DFT results

Ca4Mn4P4CN3 in I4mm by DFT (PBEsol) => lowest q = 0 optical phonon frequency ν_opt (minus sign if imaginary) 148.4 cm-1
cubic Hf3Sn in Pm-3n by DFT (PBEsol) => lowest q = 0 optical phonon frequency ν_opt (minus sign if imaginary) 71.00 cm-1
rhombohedral ScAuTe2 in R-3m by HSE06 hybrid DFT => lowest q = 0 optical phonon frequency ν_opt (minus sign if imaginary) 14.40 cm-1
trigonal CaZn2Bi2 in P-3m1 by r2SCAN meta-GGA => lowest q = 0 optical phonon frequency ν_opt (minus sign if imaginary) 31.62 cm-1
rhombohedral HgSc4P4Te in R3m by MACE-MPA-0 (machine-learned potential) => lowest q = 0 optical phonon frequency ν_opt (minus sign if imaginary) -76.08 cm-1
trigonal Ru2NiCu5 in P3m1 by PET-OMat-S (machine-learned potential) => lowest q = 0 optical phonon frequency ν_opt (minus sign if imaginary) 41.21 cm-1
orthorhombic Mn4FeGe in Cmmm by MACE-MPA-0 (machine-learned potential) => lowest q = 0 optical phonon frequency ν_opt (minus sign if imaginary) 123.6 cm-1
orthorhombic ordered In0.25Al0.75Sb0.25As0.75 in Pmm2 by MACE-MPA-0 (machine-learned potential) => lowest q = 0 optical phonon frequency ν_opt (minus sign if imaginary) 56.70 cm-1